DFT results

We ran harmonic transition-state theory on r²SCAN+rVV10//rev-vdW-DF2 on the reaction Mo(PhEt)2* → Mo(PhEt)* + PhEt* on Mo(110) (PhEt: ethylbenzene) (remark: the same calculation in rev-vdW-DF2 missed its lab check on barriers; an adsorbate's ring lies on the surface, and has nearly left its metal; the path may rise further; only an estimate, as no saddle converged) and found that its log10 of the reverse rate constant in s⁻¹ at 300 °C, per site at unit coverages is -28.1.
We ran harmonic transition-state theory on rev-vdW-DF2 on breakdown of RhH(CO)4 already adsorbed on rhodium (111) into RhH(CO)3* and CO* (remark: this method missed its lab check on barriers; a ligand is bound by another atom than usual; the barrier may be far too high, as the path may not begin at the reactant's lowest pose; it probably has a faster way to split) and found that its log10 of the reverse rate constant in s⁻¹ at 300 °C, per site at unit coverages is 0.5.
We ran harmonic transition-state theory on r²SCAN+rVV10//rev-vdW-DF2 on the fragmentation of surface-bound Mo(C6H6)2(NH3) into surface-bound Mo(C6H6)(NH3) and C6H6 on the (001) face of beta-Mo2N terminated by molybdenum and nitrogen (remark: the same calculation in rev-vdW-DF2 missed its lab check on barriers; an adsorbate's ring lies on the surface, and has nearly left its metal; close to its periodic image, so may depend on the cell's size) and found that its log10 of the reverse rate constant in s⁻¹ at 300 °C, per site at unit coverages is 2.9.
When the decomposition of AlH(CH3)2* to AlH(CH3)* + CH3* on F-covered Al/Ir-terminated IrAl(110) at 9.8 F/nm² (1.02 nm² cell) is calculated with harmonic transition-state theory on r²SCAN+rVV10//rev-vdW-DF2 (remark: the same calculation in rev-vdW-DF2 missed its lab check on clean surfaces' barriers; the surface itself rearranges; the layer rearranges into a higher form than its reference, and a lower one may exist; an adsorbed state may be short-lived; the layer has a lower arrangement that the search missed; the saddle has no imaginary mode on a rigid slab; the search may have missed a lower arrangement of the layer; may include a further rebuilding of the surface), the log10 of the reverse rate constant in s⁻¹ at 300 °C, per site at unit coverages is 5.8.
We ran harmonic transition-state theory on r²SCAN+rVV10//rev-vdW-DF2 on the reaction AlH(CH3)2* → Al(CH3)2* + H* on Al-terminated RuAl(100) precovered with 1.9 PF3 per nm² (1.07 nm² cell) (remark: the same calculation in rev-vdW-DF2 missed its lab check on clean surfaces' barriers) and found that its log10 of the reverse rate constant in s⁻¹ at 300 °C, per site at unit coverages is 7.4 and its base-10 logarithm of the reaction probability per incident gas molecule at 300 °C, if not blocked by the layer is 0.0.
When the reaction Al(N(CH3)2)2(Cp)* → Al(N(CH3)2)2* + (Cp)* on Al-terminated NiAl(100) is calculated with harmonic transition-state theory on RPBE//rev-vdW-DF2, the log10 of the reverse rate constant in s⁻¹ at 300 °C, per site at unit coverages is 2.2 and the common logarithm of the reaction probability per molecule striking the surface from the gas at 300 °C is 0.0.
When the reaction SiH3Cl* → SiH2Cl* + H* on Ni-terminated δ-Ni2Si(100) (axes b < a < c) precovered with 2.9 PF3 per nm² (1.05 nm² cell) is calculated with harmonic transition-state theory on rev-vdW-DF2 (remark: this method missed its lab check on clean surfaces' barriers; the layer rearranges into a higher form than its reference, and a lower one may exist), the log10 of the reverse rate constant in s⁻¹ at 300 °C, per site at unit coverages is 9.9.
We ran harmonic transition-state theory on optB88-vdW//rev-vdW-DF2 on the reaction TiCp2* → Ti(Cp)* + (Cp)* on Si-terminated C49-TiSi2(021) (axes a < c < b) (remark: the same calculation in rev-vdW-DF2 missed its lab check on barriers) and found that its log10 of the reverse rate constant in s⁻¹ at 300 °C, per site at unit coverages is 1.5.
When F transfer from adsorbed SiF3I to the Ni/Si-terminated NiSi(010) surface (unit cell with b < a < c) to give SiF2I* and F* is calculated with harmonic transition-state theory on RPBE//rev-vdW-DF2 (remark: the path may rise further; only an estimate, as no saddle converged), the log10 of the reverse rate constant in s⁻¹ at 300 °C, per site at unit coverages is 1.5 and the common logarithm of the reaction probability per molecule striking the surface from the gas at 300 °C is -10.6.
We ran harmonic transition-state theory on r²SCAN+rVV10//rev-vdW-DF2 on the elementary step H2O* → OH* + H* on F-covered Ir(211) with 14.6 preadsorbed F atoms per nm² (1.09 nm² cell) (remark: the same calculation in rev-vdW-DF2 missed its lab check on clean surfaces' barriers; the layer rearranges into a lower form than its reference; the layer rearranges into a higher form than its reference, and a lower one may exist; the layer has a lower arrangement that the search missed; the barrier may be too high, as the path starts above the reactants' lowest state) and found that its log10 of the reverse rate constant in s⁻¹ at 300 °C, per site at unit coverages is 6.3.
When SiH3CH3_ad → CH3_ad + SiH3_ad on I-precovered Mo3Si(110) (Si-term., 5.9 I_ad/nm²) (1.35 nm² cell) is calculated with harmonic transition-state theory on RPBE//rev-vdW-DF2 (remark: an adsorbed state may be short-lived; the layer rearranges into a higher form than its reference, and a lower one may exist), the log10 of the reverse rate constant in s⁻¹ at 300 °C, per site at unit coverages is 10.5.
When the reaction Ru(EtCp)* → Ru(cyclo[C(CHCH3)CHCHCHCH])* + H* on Ru(0001) is calculated with harmonic transition-state theory on RPBE//rev-vdW-DF2 (remark: an adsorbate's ring lies on the surface, and has nearly left its metal), the log10 of the reverse rate constant in s⁻¹ at 300 °C, per site at unit coverages is 11.4.
We ran harmonic transition-state theory on r²SCAN+rVV10//rev-vdW-DF2 on the NiCl2* → NiCl* + Cl* elementary reaction on Si-terminated NiSi2 ((111) facet) with an Cl precoverage of 8.7 per nm² (1.15 nm² cell) (remark: the same calculation in rev-vdW-DF2 missed its lab check on clean surfaces' barriers; the surface itself rearranges; the layer rearranges into a higher form than its reference, and a lower one may exist; the saddle has no imaginary mode on a rigid slab) and found that its log10 of the reverse rate constant in s⁻¹ at 300 °C, per site at unit coverages is 4.0.
We ran harmonic transition-state theory on r²SCAN+rVV10//rev-vdW-DF2 on the reaction of adsorbed Al(CH3)2 with adsorbed NiCl2 to form adsorbed Al(CH3)2Cl and NiCl on Ni(111) (remark: the same calculation in rev-vdW-DF2 missed its lab check on barriers; a bond is so stretched that an adsorbate may be little more than its pieces; a pose with a barely broken bond is lower; only an estimate, as no saddle converged) and found that its log10 of the reverse rate constant in s⁻¹ at 300 °C, per site at unit coverages is 11.7.
When the HfSi(210) surface reaction Si3H8* → SiH3SiHSiH3* + H* (Si-terminated slab, cell edges b < c < a) is calculated with harmonic transition-state theory on RPBE//rev-vdW-DF2 (remark: the barrier may be too low, as DFT didn't follow the whole path), the log10 of the reverse rate constant in s⁻¹ at 300 °C, per site at unit coverages is 7.8 and the common logarithm of the reaction probability per molecule striking the surface from the gas at 300 °C is -1.9.
When the reaction H2O* + I* → HI* + OH* on Al/Cu-terminated η2-CuAl(001) (axes b < c < a) is calculated with harmonic transition-state theory on optB88-vdW//rev-vdW-DF2 (remark: the same calculation in rev-vdW-DF2 missed its lab check on barriers), the log10 of the reverse rate constant in s⁻¹ at 300 °C, per site at unit coverages is 11.8.
We ran harmonic transition-state theory on r²SCAN+rVV10//rev-vdW-DF2 on the reaction Sc(CH3NC(CH3)NCH2)Cp2* → ScCp2* + CH3NC(CH3)NCH2* on Sc/Si-terminated ScSi(010) (axes c < a < b) (remark: the same calculation in rev-vdW-DF2 missed its lab check on barriers; only an estimate, as no saddle converged) and found that its log10 of the reverse rate constant in s⁻¹ at 300 °C, per site at unit coverages is 4.7.
We ran harmonic transition-state theory on rev-vdW-DF2 on the reaction Si3H8* → SiH3SiH2* + SiH3* on Si-terminated tetragonal MoSi2(112) precovered with 3.6 (Cp) per nm² (1.65 nm² cell) (remark: this method missed its lab check on clean surfaces' barriers; the layer rearranges into a higher form than its reference, and a lower one may exist; the barrier may be too high, as the path starts above the reactants' lowest state; the search may have missed a lower arrangement of the layer) and found that its log10 of the reverse rate constant in s⁻¹ at 300 °C, per site at unit coverages is 0.4.
We ran harmonic transition-state theory on RPBE//rev-vdW-DF2 on the surface reaction SiH2Cl2_ad → SiH2Cl_ad + Cl_ad on Si-terminated WSi2(112) (tetragonal phase) in the presence of 18.5 coadsorbed W per nm² (1.24 nm² cell) (remark: an adsorbed state may be short-lived; the layer is metastable; only an estimate, as no saddle converged; further bonds break past the saddle) and found that its log10 of the reverse rate constant in s⁻¹ at 300 °C, per site at unit coverages is 1.0.
When the elementary step Zn(C2H5)2Cl* + * → Zn(C2H5)2* + Cl* on W(110) is calculated with harmonic transition-state theory on RPBE//rev-vdW-DF2 (remark: no saddle, as the path falls straight to the products), the log10 of the reverse rate constant in s⁻¹ at 300 °C, per site at unit coverages is 3.1.